DFT results

rhombohedral Y-Pd-Sn compound Y2Pd4Sn (#166), (10-11) face, 3.9 Å thick layer by r2SCAN meta-GGA -> average nearest-neighbour interatomic distance 2.691 Å, vertical distance between the film's topmost and bottommost nuclei 3.335 Å, shortest interatomic contact 2.665 Å
ScZrS (P4/nmm), (100) surface, 3.6 Å film by r2SCAN meta-GGA -> average nearest-neighbour interatomic distance 2.573 Å, vertical distance between the film's topmost and bottommost nuclei 2.340 Å, shortest interatomic contact 2.479 Å
tetragonal Ti-Pd-Zn compound Ti4Pd4Zn (#139), (001) face, 3.8 Å thick layer by r2SCAN meta-GGA -> average nearest-neighbour interatomic distance 2.561 Å, vertical distance between the film's topmost and bottommost nuclei 1.956 Å, shortest interatomic contact 2.551 Å
tetragonal Mo-Ru-Al compound MoRu2Al (#123), (110) face, 4.2 Å thick layer by r2SCAN meta-GGA -> average nearest-neighbour interatomic distance 2.551 Å, vertical distance between the film's topmost and bottommost nuclei 2.244 Å, shortest interatomic contact 2.521 Å
triclinic V-Ga-Al compound VGa2Al8 (#2), (001) face, 20.8 Å thick layer by DFT (PBEsol) -> average nearest-neighbour interatomic distance 2.710 Å, vertical distance between the film's topmost and bottommost nuclei 19.75 Å, shortest interatomic contact 2.678 Å
orthorhombic ordered PtGe0.5Sn0.5 (#59), (100) face, 11.9 Å thick layer by r2SCAN meta-GGA -> average nearest-neighbour interatomic distance 2.564 Å, vertical distance between the film's topmost and bottommost nuclei 10.15 Å, shortest interatomic contact 2.457 Å
orthorhombic Zr3SiN (#63), (100) face, 3.4 Å thick layer by r2SCAN meta-GGA -> average nearest-neighbour interatomic distance 2.211 Å, vertical distance between the film's topmost and bottommost nuclei 2.483 Å, shortest interatomic contact 2.027 Å
tetragonal Sc-Ru-Pt compound Sc3RuPt2 (#123), (110) face, 7.0 Å thick layer by r2SCAN meta-GGA -> average nearest-neighbour interatomic distance 2.724 Å, vertical distance between the film's topmost and bottommost nuclei 4.725 Å, shortest interatomic contact 2.629 Å
triclinic Au-Ag-In compound Au3Ag2In2 (#2), (001) face, 6.6 Å thick layer by r2SCAN meta-GGA -> average nearest-neighbour interatomic distance 2.829 Å, vertical distance between the film's topmost and bottommost nuclei 5.289 Å, shortest interatomic contact 2.820 Å
trigonal indium antimonide (In3Sb2) (#164), (10-10) face, 4.2 Å thick layer by r2SCAN meta-GGA -> average nearest-neighbour interatomic distance 2.990 Å, vertical distance between the film's topmost and bottommost nuclei 2.659 Å, shortest interatomic contact 2.897 Å
Ni2BiS (Pmma), sheet, 1 layer by r2SCAN+rVV10 -> average nearest-neighbour interatomic distance 2.282 Å, geometric thickness (center to center of the outermost atoms) 3.555 Å, a-axis length 3.914 Å, lattice parameter b 5.386 Å
V4In2CN (P-3m1), (10-10) surface, 12.9 Å film by DFT (PBEsol) -> average nearest-neighbour interatomic distance 2.178 Å, vertical distance between the film's topmost and bottommost nuclei 12.76 Å, shortest interatomic contact 1.881 Å
monoclinic SnPt3S4Se4 (#8), nanosheet, 2 ML by rVV10 -> average nearest-neighbour interatomic distance 2.491 Å, geometric thickness (center to center of the outermost atoms) 8.558 Å, average interlayer spacing 5.453 Å
monoclinic Ta-W compound Ta10W (#12), (001) face, 12.3 Å thick layer by r2SCAN meta-GGA -> average nearest-neighbour interatomic distance 2.717 Å, vertical distance between the film's topmost and bottommost nuclei 11.11 Å, shortest interatomic contact 2.552 Å
tetragonal Nb-Ru-In compound Nb2Ru3In (#123), (110) face, 4.5 Å thick layer by r2SCAN meta-GGA -> average nearest-neighbour interatomic distance 2.551 Å, vertical distance between the film's topmost and bottommost nuclei 2.839 Å, shortest interatomic contact 2.455 Å
monoclinic Cu2ZnSiS3Se (#8), (010) face, 14.8 Å thick layer by HSE06 hybrid DFT -> average nearest-neighbour interatomic distance 2.210 Å, vertical distance between the film's topmost and bottommost nuclei 15.04 Å, shortest interatomic contact 2.058 Å
monoclinic LiSbS (#11), (010) face, 10.9 Å thick layer by r2SCAN meta-GGA -> average nearest-neighbour interatomic distance 2.427 Å, vertical distance between the film's topmost and bottommost nuclei 8.888 Å, shortest interatomic contact 2.390 Å
Zr4NiAg (P4/mcc), (101) surface, 6.2 Å film by r2SCAN meta-GGA -> average nearest-neighbour interatomic distance 2.653 Å, vertical distance between the film's topmost and bottommost nuclei 4.852 Å, shortest interatomic contact 2.500 Å
orthorhombic La-Fe-Ag compound La5FeAg2 (#55), (100) face, 9.1 Å thick layer by DFT (PBEsol) -> average nearest-neighbour interatomic distance 2.772 Å, vertical distance between the film's topmost and bottommost nuclei 7.537 Å, shortest interatomic contact 2.337 Å
tetragonal niobium gallium antimonide (Nb4GaSb2) (#140), (101) face, 4.5 Å thick layer by r2SCAN meta-GGA -> average nearest-neighbour interatomic distance 2.650 Å, vertical distance between the film's topmost and bottommost nuclei 3.700 Å, shortest interatomic contact 2.429 Å
tetragonal Ta-Cu-Zn compound TaCuZn2 (#123), (110) face, 3.9 Å thick layer by r2SCAN meta-GGA -> average nearest-neighbour interatomic distance 2.557 Å, vertical distance between the film's topmost and bottommost nuclei 2.288 Å, shortest interatomic contact 2.521 Å
monoclinic zirconium cobalt germanide (Zr2CoGe) (#11), (001) face, 20.6 Å thick layer by r2SCAN meta-GGA -> average nearest-neighbour interatomic distance 2.542 Å, vertical distance between the film's topmost and bottommost nuclei 19.29 Å, shortest interatomic contact 2.419 Å
orthorhombic ordered PtGe0.5Si0.5 (#51), (100) face, 4.9 Å thick layer by DFT (PBEsol) -> average nearest-neighbour interatomic distance 2.441 Å, vertical distance between the film's topmost and bottommost nuclei 2.548 Å, shortest interatomic contact 2.424 Å
monoclinic In-Sn-Bi compound InSn3Bi (#11), (001) face, 8.7 Å thick layer by DFT (PBEsol) -> average nearest-neighbour interatomic distance 3.031 Å, vertical distance between the film's topmost and bottommost nuclei 7.062 Å, shortest interatomic contact 2.979 Å